First-principles data

- NbSnSb (Fmmm): r²SCAN dip position in the reflection spectrum 720 nm, reflectivity at the dip wavelength 48 %